DFT results

crystal, space group, system, method, remark, result, observed
Mg3Zn3S4Se2, "P3m1, No. 156", +2% uniaxial strain along [1-100], DFT-HSE06, -, unit-cell parameter a 4.037 Å; lattice parameter c 19.45 Å; crystal density 3.406 g cm⁻³; average nearest-neighbor distance ⟨dNN⟩ 2.408 Å; smallest first-neighbour distance of sulfur 2.348 Å; first-shell S bond distance (max.) 2.460 Å, -
β-BiFeO3, Pnma, at 4 GPa, DFT-r2SCAN, not the ground state, unit-cell parameter a 5.638 Å; b-axis lattice constant 7.763 Å; lattice parameter c 5.407 Å; crystal density 8.780 g cm⁻³; average nearest-neighbor distance ⟨dNN⟩ 2.072 Å; smallest first-neighbour distance of iron 2.018 Å, "BiFeO3 (rhombohedral R3c) at ambient pressure: density = 8.33 g/cm³ (powder, X-ray density, XRD Rietveld)"